Computed values

- TiN(111), with a full layer of O in the places of the next N, and H on one O in three versus methylated amorphous SiO2 (a model of SiOCH), with 2.8 Si-CH3 and 1.4 OH per nm², initial uptake of bis(ethylcyclopentadienyl)ruthenium with no inhibitor, precursor at 10 Pa: transition-state theory on rev-vdW-DF2//r2SCAN+rVV10 (no better than guessing on published processes) (remark: this method missed its lab check on sticking probabilities; first steps on ideal surfaces, not a film's selectivity; one patch of a glass that a learned potential made; the slab may have a lower form; this approach missed its lab check on selectivity; uptake on SiOCH may be too high; uptake on oxidised TiN is rough) log₁₀ of the uptake-rate ratio of oxidized TiN to SiOCH at 250 °C 2.3, log₁₀ of the uptake-rate ratio of oxidized TiN to SiOCH at 350 °C 1.3